bare W(110), surface W atom (bonded to H and 10 W, and to Si of the adsorbate; level with the adsorbate-free surface's top heavy atom; one of 3 alike) beside intact adsorbed SiH4, coverage 0.88 per nm² / RPBE ΔSCF on r2SCAN+rVV10 geometries (remark: its lab check passed, but had no case like this; partly dissociated, with a bond stretched by over 18%; at best metastable, as a reacted form is lower) / W 4f7/2 core-level binding energy (CLBE, Fermi-level reference, aligned to one measured peak): 31.11 eV / W 4f7/2 BE shift from the substrate signal: -0.29 eV
amorphous InGaZnO4 with 6.9 OH/nm², band of the O-H stretch of hydrogen-bonded OH bonded to Al and In (one mode per cell) at the reacting site before the step O-H* + O-AlCl2* → (O)2AlCl* + HCl (earlier: AlCl3 monomer binds at O-H and loses Cl as HCl), slab model with a cell area of 1.2 nm² / r2SCAN+rVV10 (remark: not checked against measurements; one small patch, and a learned potential made the glass; other bonds also changed, which the equation doesn't show) / IR intensity per cell with the field normal to the surface: 210 km/mol
SiH2Cl2* → SiHCl2* + H* on Co/Si-terminated CoSi(100) with 0.6 iPr-dad per nm², 1.56 nm² cell, iPr-dad: 1,4-diisopropyl-1,4-diazabutadiene / harmonic transition-state theory on r2SCAN+rVV10//rev-vdW-DF2 (remark: the same calculation in rev-vdW-DF2 missed its lab check on clean surfaces' barriers; the energy of spin polarization is rev-vdW-DF2's; an adsorbed state may be short-lived; the slab's lower magnetic state isn't used) / decadic logarithm of the forward rate coefficient in s⁻¹ at 200 °C: 10.3 / decadic logarithm of the forward rate coefficient in s⁻¹ at 300 °C: 10.8 / decadic logarithm of the forward rate coefficient in s⁻¹ at 400 °C: 11.2
amorphous In-Zn oxide (In:Zn = 1:5), Zn atom (bonded to 4 O; 2.68 Å from the defect) at an O vacancy holding two H (charge 0; as two H on metals; the missing O was bonded to 4 Zn; nearest metals Zn at 1.9 Å, Zn at 1.9 Å, Zn at 2.3 Å, Zn at 2.4 Å and Zn at 3.1 Å) / r2SCAN meta-GGA (remark: not checked against measurements; a learned potential made the glass; with the core hole its sign may differ) / Zn 1s XPS binding energy shift (initial-state approximation) referenced to the mean of all Zn sites in the defect-free film: -0.07 eV / Zn 1s BE shift (initial state only, same atom, defective minus pristine): 0.19 eV
non-crystalline In–Ga–Zn oxide with [In]:[Ga]:[Zn] = 3:2:1, O atom (bonded to 3 In and 1 Zn; 2.95 Å from the defect) at an O vacancy holding one H (charge +1; as H on metal; the missing O was bonded to 1 Ga and 3 Zn; nearest metals Ga at 1.8 Å, Zn at 2.1 Å, Zn at 2.4 Å, Zn at 2.5 Å and In at 3.2 Å) / r2SCAN meta-GGA (remark: not checked against measurements; a learned potential made the glass; without the cell's charged background, about 0.2 eV higher per unit of positive charge; with the core hole its sign may differ) / O 1s XPS binding energy shift (initial-state approximation) referenced to the mean of all O sites in the defect-free film: -0.22 eV / O 1s BE shift (initial state only, same atom, defective minus pristine): -0.03 eV
one Ne atom on free-standing monolayer 1H-MoS2 with a hole of one ring (three Mo and three S columns), physisorbed configuration / r2SCAN+rVV10 / distance along the surface normal from the sheet mid-plane: 0.04 Å / in-plane distance from the defect centre: 0.11 Å / QTAIM charge of Ne: -0.04 e / d_min(guest Ne–sheet Mo): 3.54 Å / maximum atomic displacement in the sheet: 0.01 Å / total magnetization: 0.00 Bohr magnetons
bare β-Ga2O3(010), surface O atom (bonded to H and 2 Ga; donating an H bond to O; 0.1 Å below the adsorbate-free surface's top heavy atom; one of 2 alike) beside reacted H2O2 (split into O2 (on Ga) and 2 × H (on O)), coverage 0.73 per nm² / HSE06 ΔSCF on r2SCAN+rVV10 geometries (remark: its lab check passed, but had no case like this; the surface is metastable, as it has a lower form; other products may be lower) / binding energy Eb of the oxygen 1s level with respect to the vacuum level of the surface without adsorbates (calibrated to one measured line): 537.67 eV / O 1s BE shift from the substrate signal: 1.38 eV
non-crystalline In–Ga–Zn oxide with [In]:[Ga]:[Zn] = 3:1:1, In atom (bonded to 6 O at 2.05 to 2.34 Å), defect-free, melt-quenched sample 7 / r2SCAN meta-GGA (remark: such values missed their lab check, which had only other elements; a learned potential made the glass) / C_Q(¹¹⁵In): -297 MHz / quadrupolar asymmetry parameter ηQ: 0.08
monoclinic ZrO2, F(O)–F(i), charge +1, spin 1/2, on the O site with 3 Zr at a mean 2.09 Å, about C1 symmetry, nucleus: O with 1 F at 2.09 Å and 3 Zr at 2.16 to 2.29 Å, with the most spin / HSE06 hybrid DFT / ¹⁷O HFC principal value Aii (lowest in magnitude): 72.4 MHz / ¹⁷O A-tensor eigenvalue of intermediate magnitude: 72.8 MHz / largest-magnitude principal value of the ¹⁷O hyperfine tensor: -294 MHz / core-polarization contribution to the ¹⁷O isotropic hyperfine coupling constant: 105 MHz
amorphous gallium zinc oxide with an atomic Ga:Zn ratio of 2:1, O atom (bonded to 2 Ga and 2 Zn at 1.86 to 2.14 Å), defect-free, melt-quenched sample 5 / HSE06 on r2SCAN geometries (remark: such values missed their lab check; a learned potential made the glass) / C_Q(¹⁷O): 1.90 MHz
Mo3Si [Pm-3n, no. 223], B(i), lowest-energy site, B referenced to B2H6 with H2 as by-product / RPBE on rescaled r2SCAN geometries (remark: not checked against measurements) / energy of solution ΔE_sol (ZPE not included): 3.29 eV / ΔE_sol (with r2SCAN ZPE correction): 2.98 eV
clean Co(0001), band of the antisymmetric Mo-F stretch of F bonded to two Co and Mo (mixed with the symmetric Co-F stretch of F bonded to two Co and Mo; one mode per cell) at the reacting site after the step MoF6 → MoF5* + F*, slab model with a cell area of 0.8 nm² / r2SCAN+rVV10 (remark: such values missed their lab check in r2SCAN+rVV10; the product may have lower forms) / harmonic vibrational wavenumber ν̃: 327 cm^-1
cubic GaAs, As(Ga)–H(i), total magnetic moment 1 μB for q = 0 and 0 μB for q = -1 / r2SCAN meta-GGA (remark: one charge is never the lowest (negative U); this method missed its lab check) / (0/-) thermodynamic transition level above the valence band edge: 0.85 eV / (0/-) thermodynamic transition level below the conduction band edge: 0.11 eV
RhCl(PF3)2 on Cl-precovered Rh(211) (5.6 Cl/nm²), periodic surface cell of 1.78 square nanometres / r2SCAN+rVV10//rev-vdW-DF2 (remark: the same calculation in rev-vdW-DF2 missed its lab check on clean surfaces; a bond is so stretched that an adsorbate may be little more than its pieces; an adsorbed state may be short-lived; it may split as it lands; the slab's lower magnetic state isn't used) / ΔE_ads (negative for stable adsorption): -3.50 eV / change in adsorbate binding energy from the clean surface (positive = weakened, negative = strengthened): 1.31 eV
wurtzite GaN, B(Ga)–P(N), Cs geometry, charge q = 0 / PBEsol at r2SCAN's lattice / interatomic distance d_B–N from the defect B, averaged over 3 adjacent N atoms: 1.635 Å
Th diffusion along the coincidence interface of Ir(111) with bcc Ta(110), matched at 6:5 surface cells, rotated by 19.5°, Ta strained by 0.8% and -1.3% / GGA-PBEsol (remark: the same calculation in r2SCAN missed its lab check; an idealized interface) / energy of substitutional Th above the most favourable Th configuration there: 0.00 eV / energy of the Th–vacancy pair on the Ir lattice sites above the Th ground-state configuration there: 0.15 eV
Cl-modified Al(110) (4.4 Cl nm⁻² added to the bare surface), recoil ejection of AlCl from the surface, kick along the outward normal to the group fragment of 1 Al and 1 Cl as a whole with ligands that it shared with its neighbours, which has 7 Al-Al, 1 Al-Cl and 1 Cl-Al bonds to the surface and whose Al lies 2.12 Å below the highest atom, 0.90 nm² cell at 0 K / r2SCAN meta-GGA (remark: this method missed its lab check on differences between elements' cohesive energies) / frozen-atom removal energy (to take neutral fragment of 1 Al and 1 Cl far away with every atom frozen): 2.87 eV
CH3CH2OH(ads) → CH2CH2OH(ads) + H(ads) on Mo(110) at a CO precoverage of 10.7 nm⁻², periodic surface cell of 1.12 square nanometres / rev-vdW-DF2 (remark: not checked against measurements) / ΔEr (each adsorbed species calculated separately): 0.20 eV
gas-phase reaction Zn(C2H5)2 → Zn(C2H5) + C2H5 / r2SCAN+rVV10//PBE0-D3(BJ) (remark: not checked against measurements) / molar reaction enthalpy at 298 K: 252.2 kJ/mol
Pt2Si [I4/mmm, no. 139], unsupported (112) film with a thickness of 1.43 nm, made, 7 atomic layers thick, [1-10] transport direction, T = 300 K / PBEsol on rescaled r2SCAN geometries (remark: not checked against measurements) / width-normalised ballistic conductance for a chemical potential shift of -0.2 eV: 7.52 G₀/nm / width-normalised ballistic conductance for a chemical potential shift of -0.1 eV: 7.58 G₀/nm / width-normalised ballistic conductance for a chemical potential shift of +0.1 eV: 7.21 G₀/nm / width-normalised ballistic conductance for a chemical potential shift of +0.2 eV: 6.94 G₀/nm
second transition state (TS2) of Si–Si bond oxidation by H2SO5 in water, SiH2(OH)–SiH3 cluster model of Si, 3 further explicit waters, etchant at 1 mol/L, its parts already together, multistep oxidation; at this point: Si-O forms, Si-Si breaks, O-O breaks and 2 H transfers / ωB97M-V/SMD//B3LYP-D4 / Si-Si Wiberg bond order (bond to the leaving group): 0.71 / intrinsic atomic orbital partial charge on the central silicon atom: 0.95 e / IAO charge q(Si) of the leaving atom: 0.42 e
an extra Ge atom in phosphosilicate glass with one P to eight Si, charge 0, mean over cells' lowest sites / DD-PBE0 on r2SCAN geometries (remark: not checked against measurements; the glass is a bond-switching model) / E_sol vs. isolated Ge atom: -1.77 eV
initially bare Si0.5Ge0.5(100), with buckled dimers (p(2×2)), after adsorbing 13.1 O per nm², 1.23 nm² cell / r2SCAN+rVV10 (remark: a rebuilt layer, which a real surface needn't reach; one random arrangement of the alloy) / number of back bonds broken in the simulation cell: 20
S at the (10-13)[1-210] symmetric tilt grain boundary in hcp Ru, substituting for Ru, 2.25 solute atoms per nm² / PBEsol + Landauer transport (remark: the same calculation in r2SCAN missed its lab check on pure metals' clean boundaries; the solute changed the boundary's structure; may not be converged) / impurity-induced excess boundary resistance (resistance × area): 0.134 fΩ m² / ASR (area-specific resistance): 0.454 fΩ m² / average probability of electron reflection: 44.2 % / ballistic Landauer conductance per unit area: 0.9748 ×10¹⁵ S/m²